monoclinic GeMoO4 (C2/m, monoclinic) / PBEsol / net magnetization: 0.00 μB per atom
Li2HgBi (Fm-3m) / r2SCAN+rVV10 / net magnetization: 0.00 μB per atom
rhombohedral Al4Fe5Si (R-3m, rhombohedral) / revTPSS / net magnetization: 0.23 μB per atom
tetragonal Co4Fe5 (I4/mmm, tetragonal) / r²SCAN / net magnetization: 2.39 μB per atom
monoclinic Co2FeNi8 (C2/m, monoclinic) / r²SCAN / net magnetization: 1.13 μB per atom
monoclinic Ca2Tb3Te6 (C2/m, monoclinic) / r2SCAN+rVV10 (remark: 4f moments left out) / net magnetization: 0.00 μB per atom
V7Co (Im-3m) / r²SCAN / net magnetization: 0.11 μB per atom
CaZn4Se5 (P3m1) / HSE06 / net magnetization: 0.00 μB per atom
GeSi7 (I-43m) / r²SCAN / net magnetization: 0.00 μB per atom
triclinic AsCuO4Pb (P-1, triclinic) / r2SCAN+U+rVV10 / net magnetization: 0.00 μB per atom
trigonal ordered HgSe0.75S0.25 (P3221, trigonal) / r²SCAN / net magnetization: 0.00 μB per atom
MnZrO3 (R-3) / r²SCAN / net magnetization: 0.00 μB per atom
B2 HfRu (Pm-3m, cubic) / r²SCAN / net magnetization: 0.00 μB per atom
cubic barium indium niobate (Fm-3m, cubic) / r2SCANh / net magnetization: 0.00 μB per atom
rhombohedral Fe3Se8 (R-3, rhombohedral) / r²SCAN (remark: the magnetic order is undecided) / net magnetization: 0.28 μB per atom
tetragonal Hf2N2Ni (I4/mmm, tetragonal) / r²SCAN / net magnetization: 0.00 μB per atom
tetragonal holmium(III) arsenate (I41/amd, tetragonal) / r2SCAN+rVV10 (remark: 4f moments left out) / net magnetization: 0.00 μB per atom
monoclinic In2S4Te (C2/m, monoclinic) / r²SCAN / net magnetization: 0.00 μB per atom
wurtzite InAs (P63mc) / HSE06+D3 / net magnetization: 0.00 μB per atom
monoclinic ordered Bi2Te2.5S0.5 (Cm, monoclinic) / rev-vdW-DF2 / net magnetization: 0.00 μB per atom
rhombohedral Ir7Ni6 (R-3m, rhombohedral) / r²SCAN / net magnetization: 0.00 μB per atom
tetragonal NbO4Si (I41/amd, tetragonal) / r²SCAN / net magnetization: 0.00 μB per atom
orthorhombic N4Nd3Th (Cmmm, orthorhombic) / r²SCAN (remark: 4f moments left out) / net magnetization: 0.00 μB per atom
monoclinic Ag2HgS2Se2Sn (C2, monoclinic) / r2SCANh / net magnetization: 0.00 μB per atom